| compound | symmetry | case | method | result |
|---|---|---|---|---|
| rhombohedral Ba2CuZn | R3m | at a pressure of 4.5 GPa | r2SCAN | change in volume -26.99 % |
| orthorhombic Y2PdCdAl4 | Amm2 | - | r2SCAN | volume 19.7 Å³ per atom |
| hexagonal KBC | P63/mmc | - | RPA@r²SCAN | formation energy 0.14 eV per atom |
| rhombohedral Sn3SiGe4 | R3m | - | r²SCAN+SOC | calculated band gap 0.00 eV |